When a bilayer of ZrSSe (Se-Zr-S from the bottom) on SnS2 in AbC BcA stacking (sites lettered from the bottom, anions in capitals, strained to a common lattice) is calculated with optB86b-vdW (remark: not checked against measurements), the potential step ΔV (upper minus lower vacuum) is 111.7 mV, the interlayer shear frequency ωS in the rigid-layer model is 15.1 cm^-1 and the layer-breathing phonon frequency with the layers treated as rigid is 33.9 cm^-1.
We ran rev-vdW-DF2 on an antiparallel bilayer of H-WTe2 on GaS in AbbA CbC stacking (sites labeled bottom to top, uppercase for anions and lowercase for cations, strained to the same lattice parameter) (remark: not checked against measurements) and found that its potential step ΔV (upper minus lower vacuum) is 15.8 mV, its interlayer shear frequency ωS in the rigid-layer model is 12.7 cm^-1 and its layer-breathing phonon frequency with the layers treated as rigid is 24.8 cm^-1.
We ran optB86b-vdW on SnS₂ under SnSSe (Se-Sn-S from the bottom), AbC AcB-stacked bilayer (sites labeled bottom to top, uppercase for anions and lowercase for cations, strained to the same lattice parameter) (remark: not checked against measurements) and found that its potential step ΔV (upper minus lower vacuum) is -211.5 mV, its interlayer shear frequency ωS in the rigid-layer model is 20.1 cm^-1 and its layer-breathing phonon frequency with the layers treated as rigid is 30.4 cm^-1.
When a parallel bilayer of GaSe-type InS on ZrSe2 in AbC CaaC stacking (sites labeled bottom to top, uppercase for anions and lowercase for cations, strained to the same lattice parameter) is calculated with HSE06-D3(BJ) on r2SCAN+rVV10 geometries (remark: not checked against measurements), the potential step ΔV (upper minus lower vacuum) is 65.2 mV.